Computed values

tetragonal SrHfO3 (I4/mcm), (110) surface, ending in O over Hf2O2, from the bulk band edges
functional: r²SCAN
electron affinity: 1.37 eV

Cu2ZnSn0.375Ge0.625S4 (Pmn21, #31), substitutionally disordered alloy
functional: r²SCAN
mixing energy: 3.3 meV/atom
interaction parameter: 0.112 eV per shared site
density: 4.48 g/cm³
volume above Vegard's law: 0.0 %

tetragonal magnesium tin nitride (MgSnN2) (I-42d, #122), Sn-on-N antisite
functional: r2SCAN with HSE06 band edges
unpaired electrons (charge +3): 0.00
unpaired electrons (charge 0): 1

tetragonal Au2SrO4(101) slab (I41/a, #88), a half layer of Au termination above Sr
functional: r²SCAN
surface energy: 1.71 J/m2

orthorhombic Ba5P2O2 (Ima2, #46), missing P atom
functional: DD-RSH-CAM
remark: further charges may be stable
transition level above valence band (+3/+2): 0.28 eV
transition level below conduction band (+3/+2): 1.91 eV
transition level above valence band (+2/+1): 1.11 eV
transition level below conduction band (+2/+1): 1.08 eV
transition level above valence band (+1/0): 1.81 eV
transition level below conduction band (+1/0): 0.38 eV

8H-cadmium iodide (P3m1, #156)
functional: r2SCAN+rVV10
nearest neighbours (Cd–I): 2.99 Å

tetragonal Cu6BaAs2(100) slab (P4/mmm, #123), BaCu3 termination above Cu3As2 and, on the other side, Cu3As2 termination above BaCu3
functional: r²SCAN
mean surface energy: 1.11 J/m²
mean tensile surface stress averaged over directions: 0.2 N/m

3C-silicon carbide, interstitial Co (Co_i) diffusion, charge state 0, unpaired electrons: 1
functional: HSE
migration barrier (in all three dimensions): 2.37 eV